{"formula": "BiInPCl", "case": "free-standing 2D crystal", "xc": "DFT (PBE)", "remark": "doubtful: the gap is so narrow that the bands may be crossed or inverted", "computed band gap [eV]": 0.14}
{"formula": "ZrHf2SiO8", "sg": "Pm", "xc": "DFT (r2SCAN)", "mean electron effective mass [m_e]": 0.75}
{"formula": "trigonal Sn2CuAu", "sg": "P-3m1, no. 164", "xc": "DFT (PBEsol)", "volume [Å³/atom]": 20.3}
{"formula": "Ba2SnPbO6", "sg": "Fm-3m", "xc": "PET-MAD-S 1.6+D3(BJ) (machine-learned potential)", "volume [Å³/atom]": 14.9}
{"formula": "rhombohedral MoTiGe", "sg": "R3m, no. 160", "xc": "DFT (PBEsol)", "density of states within about 0.2 eV of the Fermi level [states/eV per atom]": 0.964, "mean Fermi velocity [10⁵ m/s]": 2.981}
{"formula": "tetragonal VSrSb2", "sg": "I4/mmm, no. 139", "case": "+1% biaxial strain in the (110) plane, other dimensions held", "xc": "DFT (PBEsol)", "density of states within about 0.2 eV of the Fermi level [states/eV per atom]": 0.669, "largest spin moment on one atom [μB]": 1.344, "energy relative to the unstrained cell [meV/atom]": 1.710, "mean in-plane stress, positive in tension [GPa]": 1.080}
{"formula": "monoclinic GeSi5N8", "sg": "Pm, no. 6", "case": "-3.6% biaxial strain in the (001) plane, other dimensions held", "xc": "MACE-MPA-0+D3(BJ) (machine-learned potential)", "energy relative to the unstrained cell [meV/atom]": 52.28, "mean in-plane stress, positive in tension [GPa]": -23.17}
{"formula": "PtCu", "sg": "P4/mmm", "xc": "MEAM (force field)", "volume [Å³/atom]": 13.5}